HSE06 on r²SCAN geometries gives a Ga atom (bonded to 4 O; 3.80 Å from the defect) at an O vacancy holding one H (charge -1; as H on metal; the missing O was bonded to 1 Ga and 2 Zn; nearest metals Zn at 1.3 Å, Zn at 1.6 Å, Ga at 1.7 Å, In at 3.1 Å and Zn at 3.5 Å) in underdense amorphous InGaZnO₄ of density 5.24 g/cm³ (remark: such values missed their lab check; a learned potential made the glass; metals trap two of the electrons, and in HSE06 such forms are almost never as stable as charge +1) a ⁷¹Ga quadrupole coupling constant (C_Q) of -20.7 MHz.